Simulation summary

- the gas-phase dissociation GeCl2(NCMe) → GeCl(NCMe) + Cl, NCMe: acetonitrile: ωB97M-V//ωB97X-D3(BJ) (remark: not checked against measurements) bond cleavage energy at 0 K 4.07 eV
- the gas-phase dissociation InMe3(OH2) → InMe3 + H2O: PBE0-D3(BJ)//ωB97X-D3(BJ) (remark: not checked against measurements) bond cleavage energy at 0 K 0.36 eV
- unimolecular decomposition of SiCl(OH)(g) to Si(OH)(g) and Cl(g): B2GP-PLYP-D3(BJ)//ωB97X-D3(BJ) (remark: not checked against measurements) bond cleavage energy at 0 K 4.57 eV
- gas-phase dissociation NHSiMe3 → (CH3)2SiNH + CH3, parent molecule: trimethylsilylaminyl radical: PBE0-D3(BJ)//ωB97X-D3(BJ) (remark: not checked against measurements) bond cleavage energy at 0 K 1.87 eV